Computed values

the intermediate in the aqueous cleavage of the Hf-O bond of Hf(OH)3-OAl(OH)2(H2O) (a cluster model of doped or mixed HfO2) by H3PO4, 3 further explicit waters, etchant at 1 mol/L, a path on which the metal first binds the new group; at this point: with the bond whole and a new group other than water on the metal | B3LYP-D4/C-PCM | Hf-O distance (bond to the leaving group) 2.153 Å
the transition state in the aqueous cleavage of the Hf-O bond of Hf(OH)3-OHf(OH)3 (a cluster model of HfO2) by water, 4 further explicit waters, in pure water, hydrolysis; at this point: Hf-O breaks | B3LYP-D4/C-PCM | Hf-O distance (bond to the leaving group) 2.912 Å | magnitude of the imaginary frequency 71 cm-1
transition state for the gas-phase protolysis reaction Hf(CH3O)2(OH)2 + H2O → Hf(CH3O)(OH)3 + CH3OH, singlet pathway | ωB97X-D3(BJ) | Hf-O distance (breaking bond) 2.17 Å | Hf-O Mayer bond order (breaking bond) 0.53 | H-O distance (breaking bond) 1.26 Å | H-O Mayer bond order (breaking bond) 0.44 | Hf-O distance (forming bond) 2.20 Å | Hf-O Mayer bond order (forming bond) 0.57
the product complex of the gas-phase reaction Hf(CH3O)(MeCp)2(CH3) + SiH(NH2)3 → HfH(MeCp)2(CH3) + Si(NH2)3(OCH3), singlet; second reactant: a molecular model of a hydride on nitride; surface modeled: silicon nitride | ωB97X-D3(BJ) | Hf-O distance (bond that the reaction breaks) 3.85 Å | Hf-O Mayer bond order (bond that the reaction breaks) 0.00 | Si-H distance (bond that the reaction breaks) 3.16 Å | Si-H Mayer bond order (bond that the reaction breaks) 0.00 | Hf-H distance (bond that the reaction forms) 1.88 Å | Hf-H Mayer bond order (bond that the reaction forms) 0.91
TS2 structure on the Hf–O cleavage pathway of Hf(OH)3-OHf(OH)3 (a molecular model of HfO2) reacting with HF in water, 1 further explicit water, etchant at 1 mol/L, a path on which the metal first binds the new group; at this point: H transfer | B3LYP-D4/C-PCM | Hf-O distance (bond to the leaving group) 2.024 Å | magnitude of the imaginary frequency 1299 cm-1